Simulation summary

- rhombohedral cadmium platinum oxide (Cd2Pt3O8) (R-3m, no. 166): r2SCAN meta-GGA calculated VBM–CBM gap 1.96 eV